Computed values

crystal  space group  system  theory  length of the defect's N-O bond [Å]
monoclinic HfO2  P21/c  Sn on Hf's site next to interstitial N, charge 0, at a 3-fold site of O, C1 symmetry  PBEsol at r2SCAN's lattice  1.328